r2SCAN meta-GGA predicts that Y₃Rh₃Zn [Cmcm, #63] has an abs. cross section per particle volume (small sphere in water, 400–700 nm) of 15 μm²/μm³ and an abs. cross section per particle volume (small sphere in water, 700–1350 nm) of 5.2 μm²/μm³.

r2SCAN+rVV10 gives Sr₂ZnAs [Amm2, #38] an abs. cross section per particle volume (small sphere in water, 400–700 nm) of 14 μm²/μm³ and an abs. cross section per particle volume (small sphere in water, 700–1350 nm) of 8.3 μm²/μm³.

r2SCAN+rVV10 predicts that Ba₂AgBi₂ [C2/m, #12] has an abs. cross section per particle volume (small sphere in water, 400–700 nm) of 14 μm²/μm³ and an abs. cross section per particle volume (small sphere in water, 700–1350 nm) of 2.7 μm²/μm³.

r2SCAN meta-GGA gives LaIn₂Ge₂ [P-3m1, #164] an abs. cross section per particle volume (small sphere in water, 400–700 nm) of 12 μm²/μm³ and an abs. cross section per particle volume (small sphere in water, 700–1350 nm) of 4.3 μm²/μm³.

r2SCAN meta-GGA predicts that Ba₂AuAl₇ [P-4m2, #115] has an abs. cross section per particle volume (small sphere in water, 400–700 nm) of 12 μm²/μm³ and an abs. cross section per particle volume (small sphere in water, 700–1350 nm) of 5.4 μm²/μm³.

r2SCAN meta-GGA gives Sr₃NiIn₃Ge₂ [P-62m, #189] an abs. cross section per particle volume (small sphere in water, 400–700 nm) of 16 μm²/μm³ and an abs. cross section per particle volume (small sphere in water, 700–1350 nm) of 4.4 μm²/μm³.

r2SCAN meta-GGA predicts that Sr₂MgAu₄In₃ [P-4m2, #115] has an abs. cross section per particle volume (small sphere in water, 400–700 nm) of 27 μm²/μm³ and an abs. cross section per particle volume (small sphere in water, 700–1350 nm) of 4.6 μm²/μm³.

r2SCAN meta-GGA gives SrZnSn3 [I4mm] an abs. cross section per particle volume (small sphere in water, 400–700 nm) of 10 μm²/μm³ and an abs. cross section per particle volume (small sphere in water, 700–1350 nm) of 4.4 μm²/μm³.

r2SCAN meta-GGA gives Mg3ZrRh2 [Amm2] an abs. cross section per particle volume (small sphere in water, 400–700 nm) of 15 μm²/μm³ and an abs. cross section per particle volume (small sphere in water, 700–1350 nm) of 5.3 μm²/μm³.

r2SCAN+rVV10 predicts that BaSn₄Bi₂ [C2/m, #12] has an abs. cross section per particle volume (small sphere in water, 400–700 nm) of 10 μm²/μm³ and an abs. cross section per particle volume (small sphere in water, 700–1350 nm) of 2.9 μm²/μm³.

r2SCAN meta-GGA gives Ba₂ZnIn₂ [C2/m, #12] an abs. cross section per particle volume (small sphere in water, 400–700 nm) of 18 μm²/μm³ and an abs. cross section per particle volume (small sphere in water, 700–1350 nm) of 7.2 μm²/μm³.

r2SCAN+rVV10 gives Sc3HfSb4 [Cmmm] an abs. cross section per particle volume (small sphere in water, 400–700 nm) of 12 μm²/μm³ and an abs. cross section per particle volume (small sphere in water, 700–1350 nm) of 6.4 μm²/μm³.

r2SCAN meta-GGA predicts that La₃HfN₄ [Cmmm, #65] has an abs. cross section per particle volume (small sphere in water, 400–700 nm) of 10 μm²/μm³ and an abs. cross section per particle volume (small sphere in water, 700–1350 nm) of 20 μm²/μm³.

r2SCAN meta-GGA gives Pd₄CuGaP [P4/mmm, #123] an abs. cross section per particle volume (small sphere in water, 400–700 nm) of 18 μm²/μm³ and an abs. cross section per particle volume (small sphere in water, 700–1350 nm) of 5.8 μm²/μm³.

r2SCAN meta-GGA gives Sr₅Ag₄Zn [P4/mmm, #123] an abs. cross section per particle volume (small sphere in water, 400–700 nm) of 34 μm²/μm³ and an abs. cross section per particle volume (small sphere in water, 700–1350 nm) of 13 μm²/μm³.

r2SCAN meta-GGA gives ScNiCu₂ [I-4m2, #119] an abs. cross section per particle volume (small sphere in water, 400–700 nm) of 13 μm²/μm³ and an abs. cross section per particle volume (small sphere in water, 700–1350 nm) of 4.4 μm²/μm³.

r2SCAN meta-GGA gives LaPdPt2Ga2 [P-3m1] an abs. cross section per particle volume (small sphere in water, 400–700 nm) of 22 μm²/μm³ and an abs. cross section per particle volume (small sphere in water, 700–1350 nm) of 4.5 μm²/μm³.

r2SCAN meta-GGA gives BaLaB₁₂ [P4/mmm, #123] an abs. cross section per particle volume (small sphere in water, 400–700 nm) of 6.7 μm²/μm³ and an abs. cross section per particle volume (small sphere in water, 700–1350 nm) of 20 μm²/μm³.

r2SCAN meta-GGA predicts that Mg₅In₂Sn [Immm, #71] has an abs. cross section per particle volume (small sphere in water, 400–700 nm) of 7.0 μm²/μm³ and an abs. cross section per particle volume (small sphere in water, 700–1350 nm) of 2.6 μm²/μm³.

r2SCAN meta-GGA gives ordered LaGa₃.₅Al₀.₅ [P-4m2, #115] an abs. cross section per particle volume (small sphere in water, 400–700 nm) of 11 μm²/μm³ and an abs. cross section per particle volume (small sphere in water, 700–1350 nm) of 3.5 μm²/μm³.

r2SCAN meta-GGA predicts that B20 nickel monosilicide [P2₁3, #198] has an abs. cross section per particle volume (small sphere in water, 400–700 nm) of 17 μm²/μm³ and an abs. cross section per particle volume (small sphere in water, 700–1350 nm) of 3.8 μm²/μm³.

r2SCAN meta-GGA predicts that antiperovskite Fe₃NiN has an abs. cross section per particle volume (small sphere in water, 400–700 nm) of 14 μm²/μm³ and an abs. cross section per particle volume (small sphere in water, 700–1350 nm) of 6.2 μm²/μm³.

r2SCAN meta-GGA gives La₄RuIn₁₂ [Im-3m, #229] an abs. cross section per particle volume (small sphere in water, 400–700 nm) of 16 μm²/μm³ and an abs. cross section per particle volume (small sphere in water, 700–1350 nm) of 4.7 μm²/μm³.

r2SCAN meta-GGA gives Sc₂Au [P-62m, #189] an abs. cross section per particle volume (small sphere in water, 400–700 nm) of 18 μm²/μm³ and an abs. cross section per particle volume (small sphere in water, 700–1350 nm) of 5.6 μm²/μm³.